Q: What does a dielectric-dependent hybrid + spin-orbit coupling give for the SrSnO3–SrZrO3 heterointerface, (001) orientation, at the in-plane lattice constant of LaScO3?
A: The VBO (SrSnO3 relative to SrZrO3) is -0.106 eV, the computed band gap Eg of SrSnO3 is 4.255 eV and the computed band gap Eg of SrZrO3 is 5.902 eV.

Task: estimate the a dielectric-dependent hybrid + spin-orbit coupling result for the BaTiO3–SrSnO3 heterointerface, (001) orientation, at the in-plane lattice constant of SrSnO3.
Answer: VBO (BaTiO3 relative to SrSnO3) 0.975 eV, computed band gap Eg of BaTiO3 3.111 eV and computed band gap Eg of SrSnO3 4.281 eV